Simulation summary

## MgZn3S4 [P-43m]
LDA results
remark: doubtful: it includes the strain energy of another functional's geometry
energy of mixing from ZnS and MgS in the F-43m structure: 12.72 meV/atom